First-principles data

| Crystal | Space group | Case | Theory | Surface formation energy [J/m²] |
|---|---|---|---|---|
| La2PdNiCu intermetallic | P21/m | (110) surface, 14.1 Å thin film | r2SCAN | 1.16 |
| barium palladium arsenide (BaPdAs) | P-6m2 | (11-20) surface, 8.6 Å thin film | PET-MAD-S 1.6 (machine-learned potential) | 0.85 |
| FeCo2Ni intermetallic | R3m | (11-20) surface, 6.2 Å thin film | r2SCAN | 2.48 |
| Zn4S3Te (11-20) | R3m | 3.9 Å thin film | r2SCAN | 0.29 |